Computed values

## the reaction Ru(tmm)* + O* → Ru* + CH2C(CH2)CH2O* on Ru(10-11), tmm: trimethylenemethane
RPBE//rev-vdW-DF2 results
remark: the saddle is only one stage's, and another may be higher; DFT didn't follow the whole path
activation barrier from the separately adsorbed reactants: 2.18 eV

## conversion of surface-bound Zn(C2H5) and MoOF4 into surface-bound Zn(C2H5)F and MoOF3 on Mo(110)
rev-vdW-DF2 results
remark: this method missed its lab check; only an estimate, as no saddle converged
activation barrier from the separately adsorbed reactants: 0.99 eV